At the ωB97M-V//ωB97X-D3(BJ) level, gaseous Cr(CO)4(CNMe) (name: tetracarbonyl(methyl isocyanide)chromium) shows a proportion of C 2p character in the extra electron's orbital in the optimised anion structure of 43 %, a proportion of Cr 3d character in the extra electron's orbital in the optimised anion structure of 29 %, a proportion of O 2p character in the extra electron's orbital in the optimised anion structure of 13 %, a proportion of N 2p character in the extra electron's orbital in the optimised anion structure of 5 %, a proportion of the additional electron's orbital in the relaxed negative ion not described by the free atoms' occupied shells of 5 % and a r_rms of the extra electron's orbital in the relaxed anion of 2.1 Å.
At the ωB97M-V//ωB97X-D3(BJ) level, gaseous Ni(allyl)(hfac) (name: (allyl)(hexafluoroacetylacetonato)nickel) shows a proportion of C 2p character in the extra electron's orbital in the optimised anion structure of 58 %, a proportion of O 2p character in the extra electron's orbital in the optimised anion structure of 30 %, a proportion of F 2p character in the extra electron's orbital in the optimised anion structure of 5 % and a r_rms of the extra electron's orbital in the relaxed anion of 2.0 Å.